{"formula": "CoCu₂Sr₂O₂S₂", "sg": "I4/mmm, No. 139", "xc": "DFT-r2SCAN", "mean on-site force constant Φii of Sr [N/m]": 101, "mean on-site force constant Φii of Cu [N/m]": 34, "mean on-site force constant Φii of Co [N/m]": 193, "mean on-site force constant Φii of O [N/m]": 142, "mean on-site force constant Φii of S [N/m]": 95}